According to r²SCAN, Li₂Al₂SeS₃ (No. 1) (P1 ordered phase, 58% dissimilar pairs) has an E_f of -1.36 eV atom⁻¹.
According to HSE, MgZrCo2 (Fm-3m) (remark: doubtful: it includes the strain energy of another functional's geometry) has an E_f of -0.02 eV atom⁻¹.
At the RPA@r2SCAN level, MgAl₂SiO₆ (No. 148) shows an E_f of -3.11 eV atom⁻¹.
At the RPA@r2SCAN level, TiIr₂ (No. 65) shows an E_f of -0.79 eV atom⁻¹.